Simulation summary

Crystal, Space group, Case, Functional, Number of singly occupied orbitals in the +1 charge state, Number of singly occupied orbitals in the -1 charge state, Number of singly occupied orbitals in the -2 charge state, Number of singly occupied orbitals in the -3 charge state
ErMoO4F, P21/c, Co on Mo's site, r²SCAN with HSE06 band edges, 2, 4, 5, 4